DFT results

Compound  System  Functional  Remark  Result
HCl attack on a Ga(OH)2(H2O)-AsH2 cluster representing GaAs with Ga–As bond rupture in aqueous medium  explicit solvation by 3 extra waters, 1 molar etchant in preassociated form, direct channel, not via an adduct  LC-ωPBE-D3(BJ)/SMD//B3LYP-D4  this method missed its lab check; a lower path may exist; the metal has fewer neighbors than in many solids, so may react far more easily than its film; the metal may hold too few waters; ωB97M-V's barriers on metals are below measured ones  ΔG‡(25 °C, largest rise from reactants or any earlier minimum, incl. off-path) 80.3 kJ mol⁻¹; log10 of the per-bond transition state theory rate in s⁻¹ at 25 °C with 1 M preformed etchant complex -1.3
the aqueous oxidation of the Si-H bond of Si(SiH3)F2-H (a cluster model of silicon) by HO2⁻  3 further explicit waters, etchant at 1 mol/L, an alternative to the lowest path found, multistep oxidation  ωB97M-V/SMD//B3LYP-D4  this method missed its lab check; rough, as a constrained structure stands in for a saddle; probably too high, as this functional overestimates saddles with a long O-O bond  activation free energy at 25 °C (largest rise from the reactants or any earlier minimum) 74.0 kJ mol⁻¹
bond-breaking attack by aqueous HF, with HCl present, on the Si–O bond of the low-k SiOCH model cluster Si(CH3)(OH)2–OSiH3  3 more waters included explicitly, 1 mol dm⁻³ etchant with its components already associated, proceeds associatively  ωB97M-V/C-PCM//B3LYP-D4  this method missed its lab check  activation free energy at 25 °C (largest rise from the reactants or any earlier minimum) 59.8 kJ mol⁻¹; log10 of the per-bond transition state theory rate in s⁻¹ at 25 °C with 1 M preformed etchant complex 2.3
aqueous-phase rupture of the Si–O linkage by the OH⁻ ion in gallium silicate modeled as the cluster Si(OH)3-OGa(OH)2(H2O)  plus 3 explicit H2O, etchant conc. 1 M, proceeding associatively on a path other than the lowest found  r²SCAN-D4/SMD//B3LYP-D4  this method missed its lab check; the metal has fewer neighbors than in many solids, so may react far more easily than its film; the metal may hold too few waters; forms with a further bridge, which can be much lower, were left out  activation free energy at 25 °C (largest rise from the reactants or any earlier minimum) 93.3 kJ mol⁻¹
the aqueous cleavage of the Si-O bond of Si(OSiH3)2(CH3)-OSiH3 (a cluster model of a low-k organosilicate) by water (helped by HF)  3 further explicit waters, etchant at 1 mol/L, an alternative to the lowest path found, associative path  LC-ωPBE-D3(BJ)/SMD//B3LYP-D4  this method missed its lab check  activation free energy at 25 °C (largest rise from the reactants or any earlier minimum) 103.6 kJ mol⁻¹
reaction in which water breaks the Si-Cl bond of aqueous Si(OH)3-Cl  direct mechanism in pure water, no adduct, 3 extra explicit H2O, alternative to the lowest-energy path found  ωB97M-V/C-PCM//B3LYP-D4  this method missed its lab check  activation free energy at 25 °C (largest rise from the reactants or any earlier minimum) 41.6 kJ mol⁻¹
silicon oxidation by aqueous H2O2 in the cluster approximation (Si-Si bond of Si(OH)3-SiH3)  no further explicit waters, etchant at 1 mol/L, an alternative to the lowest path found, one-step oxidation  PBE0-D3(BJ)/SMD//B3LYP-D4  this method missed its lab check; a closed shell was kept, though an open one is lower  activation free energy at 25 °C (largest rise from the reactants or any earlier minimum) 132.7 kJ mol⁻¹
the aqueous oxidation of the Si-H bond of Si(GeH3)2(OH)-H (a cluster model of SiGe) by peracetic acid  3 further explicit waters, etchant at 1 mol/L, multistep oxidation  ωB97M-V/SMD//B3LYP-D4  this method missed its lab check  activation free energy at 25 °C (largest rise from the reactants or any earlier minimum) 101.7 kJ mol⁻¹; common logarithm of the transition-state theory (TST) rate per bond per second in 1 molar etchant at 25 °C -5.0; base-10 logarithm of the second-order rate constant per bond in L/(mol·s) from the Eyring equation at 25 °C and infinite dilution -5.0
HF attack on a GeCl2(OH)-OGeH3 cluster representing GeO2 with Ge–O bond rupture in aqueous medium  microsolvated by 3 extra waters, 1 mol/L etchant, associative route  LC-ωPBE-D3(BJ)/SMD//B3LYP-D4  this method missed its lab check; the vibrations don't confirm a saddle  activation free energy at 25 °C (largest rise from the reactants or any earlier minimum) 42.5 kJ mol⁻¹; common logarithm of the transition-state theory (TST) rate per bond per second in 1 molar etchant at 25 °C 5.3
Si–Si bond cleavage by water in the Si cluster model SiH(OH)2-SiH3 in the aqueous phase  +3 explicit H2O, pure H2O, direct, no adduct  ωB97M-V/SMD//B3LYP-D4  this method missed its lab check  activation free energy at 25 °C (largest rise from the reactants or any earlier minimum) 93.9 kJ mol⁻¹; log10 of the per-bond transition state theory rate in s⁻¹ at 25 °C in pure H2O -3.7
NH3-assisted Si(NH2)3-N(SiH3)2 + H2O reaction (aqueous Si–N cleavage, silicon nitride cluster model)  microsolvated by 3 extra waters, 1 mol/L etchant, associative route  ωB97M-V/SMD//B3LYP-D4  this method missed its lab check; ωB97M-V's Si-N barriers are far below those from measured etch rates  activation free energy at 25 °C (largest rise from the reactants or any earlier minimum) 75.6 kJ mol⁻¹; common logarithm of the transition-state theory (TST) rate per bond per second in 1 molar etchant at 25 °C -0.5; base-10 logarithm of the second-order rate constant per bond in L/(mol·s) from the Eyring equation at 25 °C and infinite dilution -0.5
Sn–O bond cleavage in the tin silicate cluster model Sn(OH)3–OSi(OH)3 by HF with H3O⁺ in aqueous solution  reactants plus 3 explicit H2O, preformed etchant complex conc. 1 M, incoming group attaches to the metal first  PBE0-D3(BJ)/SMD//B3LYP-D4  this method missed its lab check; the metal has fewer neighbors than in many solids, so may react far more easily than its film; the metal may hold too few waters; ωB97M-V's barriers on metals are below measured ones; forms with a further bridge, which can be much lower, were left out  activation free energy at 25 °C (largest rise from the reactants or any earlier minimum) 60.8 kJ mol⁻¹; log10 of the per-bond transition state theory rate in s⁻¹ at 25 °C with 1 M preformed etchant complex 2.1
Ge–Si oxidation by H2SO5(aq) in SiGe modeled as the Ge(SiH3)(OH)2-SiH3 cluster  3 extra explicit H2O, preassociated etchant at 1 mol/L, multistep oxidation  r²SCAN-D4/SMD//B3LYP-D4  this method missed its lab check; a lower path may exist; ωB97M-V's barriers for Ge and SiGe are far above those from measured etch rates  activation free energy at 25 °C (largest rise from the reactants or any earlier minimum) 51.3 kJ mol⁻¹; log10 of the per-bond transition state theory rate in s⁻¹ at 25 °C with 1 M preformed etchant complex 3.8
aqueous cleavage of the Si-Si bond of Si(OSiH3)(SiH3)2-SiH3 (a cluster model of silicon under its native oxide) by F⁻  microsolvated by 3 extra waters, 1 mol/L etchant, associative route  LC-ωPBE-D3(BJ)/SMD//B3LYP-D4  this method missed its lab check  activation free energy at 25 °C (largest rise from the reactants or any earlier minimum) 108.9 kJ mol⁻¹; common logarithm of the transition-state theory (TST) rate per bond per second in 1 molar etchant at 25 °C -6.3
bond-cleaving attack of water, assisted by F⁻, on the Si–N bond of the Si3N4 cluster model Si(NH2)3-NHSiH3 in the aqueous phase  microsolvated by 3 extra waters, 1 mol/L etchant, associative route  ωB97M-V/SMD//B3LYP-D4  this method missed its lab check; ωB97M-V's Si-N barriers are far below those from measured etch rates  activation free energy at 25 °C (largest rise from the reactants or any earlier minimum) 89.0 kJ mol⁻¹; common logarithm of the transition-state theory (TST) rate per bond per second in 1 molar etchant at 25 °C -2.8; base-10 logarithm of the second-order rate constant per bond in L/(mol·s) from the Eyring equation at 25 °C and infinite dilution -2.8
aqueous cleavage of the Hf-N bond of Hf(NH2)3-NHHf(NH2)3 (a cluster model of a nitrogen-rich nitride of Hf) by HF2⁻  1 M etchant, 3 more waters treated explicitly, bond from the metal to the incoming group forms first  ωB97M-V/C-PCM//B3LYP-D4  this method missed its lab check; the metal has fewer neighbors than in many solids, so may react far more easily than its film; the metal may hold too few waters; ωB97M-V's barriers on metals are below measured ones; forms with a further bridge, which can be much lower, were left out  activation free energy at 25 °C (largest rise from the reactants or any earlier minimum) 68.2 kJ mol⁻¹; common logarithm of the transition-state theory (TST) rate per bond per second in 1 molar etchant at 25 °C 0.8
aqueous Y(OH)2(H2O)-OY(OH)2(H2O) + HF2⁻ reaction (Y–O cleavage, Y2O3 cluster model)  1 M etchant, 3 more waters treated explicitly, bond from the metal to the incoming group forms first  LC-ωPBE-D3(BJ)/SMD//B3LYP-D4  this method missed its lab check; the metal has fewer neighbors than in many solids, so may react far more easily than its film; the metal may hold too few waters; ωB97M-V's barriers on metals are below measured ones; forms with a further bridge, which can be much lower, were left out  activation free energy at 25 °C (largest rise from the reactants or any earlier minimum) 41.1 kJ mol⁻¹; common logarithm of the transition-state theory (TST) rate per bond per second in 1 molar etchant at 25 °C 5.6
the aqueous cleavage of the Zn-O bond of Zn(OH)(H2O)2-OIn(OH)2(H2O) (a cluster model of an oxide of In, Ga, Zn or Sn, such as IGZO or ITO) by H2O2 (keeping its O-O bond)  3 further explicit waters, etchant at 1 mol/L, a path on which the metal first binds the new group  r²SCAN-D4/SMD//B3LYP-D4  this method missed its lab check; the metal has fewer neighbors than in many solids, so may react far more easily than its film; the metal may hold too few waters; ωB97M-V's barriers on metals are below measured ones; forms with a further bridge, which can be much lower, were left out  activation free energy at 25 °C (largest rise from the reactants or any earlier minimum) 30.0 kJ mol⁻¹; common logarithm of the transition-state theory (TST) rate per bond per second in 1 molar etchant at 25 °C 7.5
cleavage of the Si–O bond by H2O2 (O–O bond retained) in water for the Si(OH)F2-OSiH3 cluster model of SiO2  microsolvated by 3 extra waters, 1 mol/L etchant, associative route  r²SCAN-D4/SMD//B3LYP-D4  this method missed its lab check  activation free energy at 25 °C (largest rise from the reactants or any earlier minimum) 61.8 kJ mol⁻¹; common logarithm of the transition-state theory (TST) rate per bond per second in 1 molar etchant at 25 °C 2.0
Si-O bond breaking by F⁻ in the water-solvated Si(CH3)2(OH)-OH cluster model of a low-dielectric-constant organosilicate  microsolvated by 3 extra waters, 1 mol/L etchant, associative route  LC-ωPBE-D3(BJ)/SMD//B3LYP-D4  this method missed its lab check  activation free energy at 25 °C (largest rise from the reactants or any earlier minimum) 105.9 kJ mol⁻¹; common logarithm of the transition-state theory (TST) rate per bond per second in 1 molar etchant at 25 °C -5.8
the aqueous cleavage of the Si-N bond of Si(NHSiH3)2(NH2)-NH2 (a cluster model of silicon nitride) by HF2⁻  3 further explicit waters, etchant at 1 mol/L, associative path  r²SCAN-D4/SMD//B3LYP-D4  this method missed its lab check; ωB97M-V's Si-N barriers are far below those from measured etch rates  activation free energy at 25 °C (largest rise from the reactants or any earlier minimum) 26.8 kJ mol⁻¹; common logarithm of the transition-state theory (TST) rate per bond per second in 1 molar etchant at 25 °C 8.1
cleavage of the Si–N bond of the silicon nitride cluster model Si(OH)3-NHSiF3 by HF in aqueous solution  microsolvated by 3 extra waters, 1 mol/L etchant, associative route  PBE0-D3(BJ)/SMD//B3LYP-D4  this method missed its lab check; ωB97M-V's Si-N barriers are far below those from measured etch rates  activation free energy at 25 °C (largest rise from the reactants or any earlier minimum) 58.4 kJ mol⁻¹; common logarithm of the transition-state theory (TST) rate per bond per second in 1 molar etchant at 25 °C 2.6
Si–N bond cleavage in the silicon nitride cluster model Si(NH2)3-N(SiH3)2 by two HF molecules in aqueous solution  3 more waters included explicitly, 1 mol dm⁻³ etchant with its components already associated, proceeds associatively  r²SCAN-D4/SMD//B3LYP-D4  this method missed its lab check; probably overstates the barrier, as another protonated group would leave first; another path, with a much lower barrier, may be taken instead; ωB97M-V's Si-N barriers are far below those from measured etch rates  activation free energy at 25 °C (largest rise from the reactants or any earlier minimum) 71.1 kJ mol⁻¹; log10 of the per-bond transition state theory rate in s⁻¹ at 25 °C with 1 M preformed etchant complex 0.3
Si–N bond cleavage by HF together with H3O⁺ in the silicon nitride cluster model Si(NHSiH3)2(OH)-NHSiH3 in aqueous solution  3 additional explicit water molecules, 1 M preassociated etchant, alternative associative pathway, not the lowest path found  r²SCAN-D4/SMD//B3LYP-D4  this method missed its lab check; ωB97M-V's Si-N barriers are far below those from measured etch rates  activation free energy at 25 °C (largest rise from the reactants or any earlier minimum) 35.1 kJ mol⁻¹
Si-Br bond breaking on halogen-etched silicon with H2O as the attacking species (Si(SiH3)3-Br cluster, aq.)  associative reaction in pure water with 3 more waters included explicitly  ωB97M-V/C-PCM//B3LYP-D4  this method missed its lab check; rough, as its top isn't a saddle  activation free energy at 25 °C (largest rise from the reactants or any earlier minimum) 27.6 kJ mol⁻¹; log10 of the per-bond transition state theory rate in s⁻¹ at 25 °C in pure H2O 8.0
the aqueous cleavage of the As-O bond of As(OH)2-OAs(OH)2 (a cluster model of the native oxide of a III-V compound of As) by acid hydrolysis with H3O⁺  3 further explicit waters, etchant at 1 mol/L, associative path  r²SCAN-D4/SMD//B3LYP-D4  this method missed its lab check; probably too high, as the hydronium must stay beside the bond  activation free energy at 25 °C (largest rise from the reactants or any earlier minimum) 58.7 kJ mol⁻¹; common logarithm of the transition-state theory (TST) rate per bond per second in 1 molar etchant at 25 °C 2.5
the aqueous cleavage of the Ti-O bond of Ti(OH)3-OTi(OH)3 (a cluster model of TiO2) by NH2OH (by its O)  3 further explicit waters, etchant at 1 mol/L, direct path with no adduct  LC-ωPBE-D3(BJ)/SMD//B3LYP-D4  this method missed its lab check; rough, as its top isn't a saddle; a lower path may exist; the metal has fewer neighbors than in many solids, so may react far more easily than its film; the metal may hold too few waters; ωB97M-V's barriers on metals are below measured ones; forms with a further bridge, which can be much lower, were left out  ΔG‡(25 °C, largest rise from reactants or any earlier minimum, incl. off-path) 32.5 kJ mol⁻¹; common logarithm of the transition-state theory (TST) rate per bond per second in 1 molar etchant at 25 °C 7.1
the aqueous cleavage of the Si-O bond of Si(OSiH3)3-OSiH3 (a cluster model of SiO2) by H3PO4  3 further explicit waters, etchant at 1 mol/L, an alternative to the lowest path found, associative path  ωB97M-V/SMD//B3LYP-D4  this method missed its lab check  activation free energy at 25 °C (largest rise from the reactants or any earlier minimum) 87.5 kJ mol⁻¹
the aqueous cleavage of the Si-Si bond of Si(OH)F-Si on an edge of a ten-atom cage cut from silicon and capped with H, as on a (100) face (a cluster model of silicon) by F⁻  3 further explicit waters, etchant at 1 mol/L, associative path  r²SCAN-D4/SMD//B3LYP-D4  this method missed its lab check  activation free energy at 25 °C (largest rise from the reactants or any earlier minimum) 19.6 kJ mol⁻¹; common logarithm of the transition-state theory (TST) rate per bond per second in 1 molar etchant at 25 °C 9.4
Si(OH)3–OSiH3 + H2O (aqueous Si–O cleavage, SiO2 cluster model)  no further explicit waters, etchant at 1 mol/L, an alternative to the lowest path found, direct path with no adduct  DLPNO-CCSD(T)/CBS//B3LYP-D4 plus ωB97M-V/SMD solvation  this method missed its lab check  activation free energy at 25 °C (largest rise from the reactants or any earlier minimum) 154.7 kJ mol⁻¹
the aqueous cleavage of the Si-Cl bond of SiCl3-Cl by water  3 further explicit waters, in pure water, associative path  ωB97M-V/C-PCM//B3LYP-D4  this method missed its lab check  activation free energy at 25 °C (largest rise from the reactants or any earlier minimum) 47.8 kJ mol⁻¹; log10 of the per-bond transition state theory rate in s⁻¹ at 25 °C in pure H2O 4.4
hydrolytic cleavage of the Ge-Ge bond of GeH(OH)2-GeH3 in liquid water (cluster model for Ge)  +3 explicit H2O, pure H2O, direct, no adduct  r²SCAN-D4/SMD//B3LYP-D4  this method missed its lab check; ωB97M-V's barriers for Ge and SiGe are far above those from measured etch rates  activation free energy at 25 °C (largest rise from the reactants or any earlier minimum) 132.5 kJ mol⁻¹; log10 of the per-bond transition state theory rate in s⁻¹ at 25 °C in pure H2O -10.4